formula & symmetry & system & theory & remark & result \\
\hline
ordered Mg$_{0.875}$Cd$_{0.125}$O & R$\bar{3}$m, rhombohedral & using the Mg$_7$ZnO$_8$ cell parameters & GGA-PBEsol & - & harmonic mean of the directional hole effective masses 1.453 m₀ \\
ordered Ca$_2$Cu$_2$Te$_{0.5}$S$_{0.5}$Se$_2$ & P$\bar{1}$, triclinic & - & MS2 & doubtful: it includes the strain energy of another functional's geometry & formation energy -1.09 eV per atom \\
Ba3FeSn2O9 & P-3m1 & at 2.5 GPa & PBEsol+SOC & doubtful: the smearing may have much effect on the result & net spin moment 0.27 Bohr magnetons per atom \\
Hg3Zn2S5 & R3m & +2% biaxial strain in the (11-20) plane & HSE & - & mean atomic volume 24.0 Å^3/atom \\